{"formula": "tin telluride (Sn₂Te₃)", "sg": "R3̄m, rhombohedral", "xc": "r2SCAN+rVV10", "ρ [g/cm3]": 6.50, "energy relative to competing phases [meV per atom]": 0, "cohesion energy [eV per atom]": 3.12, "D(E_F) [per eV per atom]": 0.45}
{"formula": "tantalum carbide (Ta₃C)", "sg": "Immm, orthorhombic", "xc": "rev-vdW-DF2", "ρ [g/cm3]": 15.21, "energy relative to competing phases [meV per atom]": 178, "D(E_F) [per eV per atom]": 0.62}
{"formula": "LiBaIrF6", "sg": "P21/c", "xc": "DFT (r2SCAN)", "ρ [g/cm3]": 5.96, "cohesion energy [eV per atom]": 4.61}
{"formula": "GeS", "sg": "C2/m, monoclinic", "xc": "r2SCAN+rVV10", "ρ [g/cm3]": 3.55, "cohesion energy [eV per atom]": 3.80, "D(E_F) [per eV per atom]": 0.027, "lab value": "GeS (Pnma): cohesive energy 3.71 eV per atom (heats of formation); GeS (amorphous): density 3.31 g/cm³ (red-brown form, specific gravity)"}
{"formula": "LaNiO₄", "sg": "P1̄, triclinic", "xc": "r2SCAN+U", "ρ [g/cm3]": 5.62, "energy relative to competing phases [meV per atom]": 169}
{"formula": "O₄Y₂", "sg": "C2/m, monoclinic", "xc": "DFT (r2SCAN)", "ρ [g/cm3]": 5.20, "cohesion energy [eV per atom]": 6.50}
{"formula": "BiNiO3", "sg": "P-1", "xc": "r2SCAN+U", "ρ [g/cm3]": 8.87, "energy relative to competing phases [meV per atom]": 26}
{"formula": "C₂NO₂Sc₆", "sg": "C2/m, monoclinic", "xc": "DFT (PBEsol)", "ρ [g/cm3]": 4.05, "energy relative to competing phases [meV per atom]": 8, "D(E_F) [per eV per atom]": 0.22}
{"formula": "BeN₄P₂", "sg": "P2₁/m, monoclinic", "xc": "DFT (r2SCAN)", "ρ [g/cm3]": 3.21, "energy relative to competing phases [meV per atom]": 158, "cohesion energy [eV per atom]": 4.93}
{"formula": "Cl₂MgP₂Si₂", "sg": "R3m, rhombohedral", "xc": "r2SCAN+rVV10", "ρ [g/cm3]": 2.37, "energy relative to competing phases [meV per atom]": 9, "cohesion energy [eV per atom]": 4.07}
{"formula": "lutetium scandium aluminum oxide (LuScAl₂O₆)", "sg": "Pmc2₁, orthorhombic", "xc": "DFT (r2SCAN)", "ρ [g/cm3]": 6.39, "energy relative to competing phases [meV per atom]": 31, "cohesion energy [eV per atom]": 6.84}
{"formula": "La6MgIn", "sg": "P4/mmm", "xc": "DFT (r2SCAN)", "ρ [g/cm3]": 5.71, "energy relative to competing phases [meV per atom]": 29, "cohesion energy [eV per atom]": 3.67, "D(E_F) [per eV per atom]": 0.85}
{"formula": "rock-salt PoSr", "xc": "r2SCAN+rVV10", "ρ [g/cm3]": 6.23, "energy relative to competing phases [meV per atom]": -368, "cohesion energy [eV per atom]": 3.96, "lab value": "density 6.3 g/cm³ (halite type)"}
{"formula": "cesium cerium oxide (Cs₂CeO₃)", "sg": "Cmc2₁, orthorhombic", "xc": "DFT (r2SCAN)", "ρ [g/cm3]": 5.22, "energy relative to competing phases [meV per atom]": -37, "cohesion energy [eV per atom]": 4.83}
{"formula": "Mg2Al2O5", "sg": "P-3m1", "xc": "DFT (r2SCAN)", "ρ [g/cm3]": 3.32, "energy relative to competing phases [meV per atom]": 133, "cohesion energy [eV per atom]": 5.82}
{"formula": "K5CuO2(O2)", "sg": "C2/c", "xc": "r2SCAN+U", "ρ [g/cm3]": 2.73}